compound & space group & functional & shear modulus [GPa] & Young's modulus (Y) [GPa] & lateral contraction ratio ν & theoretical density [g/cm^3] & bulk modulus under hydrostatic loading [GPa] & A^U \\
\hline
Tc$_{2}$Er & P6$_{3}$/mmc, No. 194 & r2SCAN & 12.5 & 36.5 & 0.47 & 11.2 & 183 & 4.2 \\
W$_{2}$CrYO$_{8}$ & P2/c, No. 13 & r2SCAN+U & 67.8 & 181 & 0.33 & 7.50 & 174 & 0.99 \\
SnLa$_{2}$SrO$_{6}$ & R$\bar{3}$, No. 148 & r2SCAN & 49.2 & 127 & 0.29 & 6.16 & 95.5 & 1.0 \\
Ni$_{9}$MnSi$_{2}$ & P4/mmm, No. 123 & r2SCAN & 105 & 270 & 0.29 & 8.29 & 218 & 0.83 \\
CoCaN & P4$_{2}$/mmc, No. 131 & r2SCAN & 59.4 & 151 & 0.27 & 4.20 & 104 & 1.4 \\
CoLiF$_{4}$ & P2$_{1}$/c, No. 14 & r2SCAN+U & 34.9 & 89.6 & 0.28 & 3.68 & 68.1 & 1.6 \\
ZnNaPO$_{4}$ & P2$_{1}$/c, No. 14 & r2SCAN & 21.3 & 56.3 & 0.32 & 3.19 & 51.0 & 0.41 \\
V2CoAl & I4/mmm & r2SCAN & 102 & 258 & 0.26 & 6.18 & 181 & 0.40 \\